At the r2SCAN-D4//ωB97X-D3(BJ) level, the gas-phase dissociative electron attachment e⁻ + Ta(NtBu)(OH) → Ta(NtBu) + OH⁻ (remark: not checked against measurements) shows a thermochemical threshold energy at 0 K of 3.66 eV. At the PBE0-D3(BJ) level, gaseous InF3(NH3) shows a dipole moment of 6.13 D, a HOMO energy of -10.08 eV, a calculated HOMO-LUMO gap of 8.17 eV, a zero-point energy of 115.0 kJ/mol, a standard entropy at 298 K of 372 J/(mol K) and a harmonic wavenumber of the strongest infrared band of 616 cm-1. At the HSE06 on r2SCAN+rVV10 geometries level, (La, Ge)-codoped ZrO2 in the antipolar Pbca structure (6.25% and 3.12% cation substitution, respectively, with compensating vacancies at 1.56% of O sites) (stress-free, Zr29La2GeO63 SQS supercell, one configuration) (remark: not checked against measurements) shows an energy relative to the polar Pca21 phase of 3.8 meV per formula unit. According to a collision-limit estimate on r2SCAN-D4//PBE0-D3(BJ), the gas-phase reaction Ag(dmamp) → Ag + dmamp (dmamp: 1-dimethylamino-2-methyl-2-propoxo) (remark: not checked against measurements) has a log10 of an upper bound on the high-pressure rate constant in s⁻¹ (200 °C) of -3.4, a log10 of an upper bound on the high-pressure rate constant in s⁻¹ (300 °C) of 0.2 and a log10 of an upper bound on the high-pressure rate constant in s⁻¹ (400 °C) of 2.7. According to transition-state theory on HSE06-D3(BJ)//r2SCAN+rVV10 with a ωB97M-V cluster correction, the reaction SiH2Br2(g) → SiH2Br* + Br* (dissociative adsorption) at two bonded surface atoms (bare Si and bare Si) on otherwise H-terminated Si(110) (computational cell spanning 1.25 nm^2) (remark: r2SCAN+rVV10 missed its lab check on barriers) has a log10 of the rate constant of crossing the barrier in s⁻¹ (from the adsorbed state, 800 °C) of 11.9 and a log10 of the rate constant of crossing the barrier in s⁻¹ (from the adsorbed state, 1000 °C) of 12.0. At the HSE06 ΔSCF level, an O atom (bonded to 2 Si at 1.62 to 1.69 Å with an angle of 140°; 3.4 Å from the defect's centre; 1.0 Å into the amorphous SiO2 from the Si0.75Ge0.25/SiO2 interface at the channel's upper face) at a Si dangling bond (backed by two Si and one Ge) (charge -1; 0.1 Å into the Si0.75Ge0.25 from the Si0.75Ge0.25/SiO2 interface at the channel's upper face) in a stack of HfO2/SiO2 on Si0.75Ge0.25(001) strained to Si (remark: atoms' shifts narrowly missed their lab check; one small model of the interface; the alloy is an ordered stand-in) shows a core-level O 1s binding-energy shift (relative to the mean line inside the amorphous SiO2 on the channel's upper face without the defect) of -1.22 eV. According to r2SCAN+rVV10 on r2SCAN geometries, the recoil ejection of Hf from the surface of bare monoclinic HfO2(-111) (kick along the outward normal to the Hf atom, which has 6 Hf-O bonds to the surface and lies 0.91 Å below the highest atom, 1.31 nm² cell at 0 K) (remark: not checked against measurements) has a frozen-atom removal energy (to take neutral Hf far away with every atom frozen) of 24.94 eV. According to rev-vdW-DF2, Rh(CO)4 on Rh(111) (remark: a ligand is bound by another atom than usual) has a net Bader charge on the adsorbate of -0.49 e, a work function change on adsorption (one adsorbate per 1.01 nm²) of 0.46 eV and a highest harmonic wavenumber of the adsorbate of 2041 cm-1.